Simulation summary

compound; space group; system; theory; result
CuAlNBr; R3m, no. 160; in the CuAlNCl lattice; PBEsol; "density of states within about 0.2 eV of the Fermi energy 0.392 states/eV per atom; average Fermi velocity 3.719 10⁵ m/s"
tantalum diarsenide; I4/mmm, no. 139; -; r2SCAN; "density of states within about 0.2 eV of the Fermi energy 0.406 states/eV per atom; average Fermi velocity 9.528 10⁵ m/s"
Sr2MgReSe6; Fm-3m, no. 225; -; WC; density of states within about 0.2 eV of the Fermi energy 0.777 states/eV per atom
ZrTi3Si3Ge; Pm, no. 6; (001) biaxial strain, ε = +1.2%; PBEsol; "density of states within about 0.2 eV of the Fermi energy 0.296 states/eV per atom; ΔE vs. the undeformed cell 3.583 meV/atom; avg. in-plane stress (+ = tension) 3.168 GPa"